Simulation summary

At the HSE06 with spin-orbit coupling where it matters, averaged at 300 K, over all directions level, Be3MgSe3Te in Pmn21, orthorhombic (carriers: holes) shows an average hole effective mass (HSE06) of 0.62 m_0.

At the HSE06 with spin-orbit coupling where it matters, averaged at 300 K, over all directions level, magnesium silicon diphosphide (MgSiP2) in Pna21, orthorhombic shows an average hole effective mass (HSE06) of 0.59 m_0.

At the HSE06 with spin-orbit coupling where it matters, averaged at 300 K, over all directions level, Mg6SbAsN2 in Fm-3m shows an average hole effective mass (HSE06) of 0.42 m_0.

At the HSE06 with spin-orbit coupling where it matters, averaged at 300 K, over all directions level, Ca2Pb4S7Sr in P1, triclinic shows an average hole effective mass (HSE06) of 0.57 m_0.

At the HSE06 with spin-orbit coupling where it matters, averaged at 300 K, over all directions level, HgS2Se2W2 in P-3m1, trigonal (carriers: both) shows an average hole effective mass (HSE06) of 0.41 m_0.

According to HSE06 with spin-orbit coupling where it matters, averaged at 300 K, over all directions, Cs2Rb2BaSrTh2O8 in C2/m (carriers: holes) has an average hole effective mass (HSE06) of 1.43 m_0.

At the HSE06 with spin-orbit coupling where it matters, averaged at 300 K, over all directions level, InAlP2 in Cm shows an average hole effective mass (HSE06) of 0.68 m_0.

According to HSE06 with spin-orbit coupling where it matters, averaged at 300 K, over all directions, Mg2Be6Te3Se5 in P1 has an average hole effective mass (HSE06) of 0.47 m_0.